Simulation summary

## NaAlSe2 in I4/mcm
diffusion Monte Carlo on cohesion (with LDA's fixed nodes) results
diffusion Monte Carlo cohesive energy: 3.71 eV/atom

## Ga₈Mn₅ in R3m
r²SCAN results
net spin moment: 0.00 Bohr magnetons per atom

## Ge₂As₂Te₅ in P3̄m1
optB86b-vdW results
net spin moment: 0.00 Bohr magnetons per atom

## AlInCdTe₄ in I4̄
the RPA on the bulk modulus (on r2SCAN's orbitals) results
random phase approximation (RPA) bulk modulus B: 32 GPa